crystal & space group & system & functional & ΔH$_{sol}$(Os on W site) [eV] & solution energy of Os on the W site at saturation [eV] & change in supercell volume on replacing one tungsten atom with osmium [Å^3] & Os–vacancy binding energy for Os on the W site [eV] \\
\hline
hexagonal WC & No. 187 & dilute Os dopant & r2SCAN & 0.68 & 0.68 & -1.5 & 0.22 \\